Task: estimate the PBEsol on rescaled r2SCAN geometries result for a neutral Ta monovacancy in hexagonal Ta<sub>5</sub>N<sub>6</sub> (space group P6<sub>3</sub>/mcm) (most favorable of the nonequivalent Ta sites, with pure Ta as the reference for the removed atom) (remark: not checked against measurements; the real crystal is probably full of vacancies, unlike this ideal one).
Answer: formation energy 0.86 eV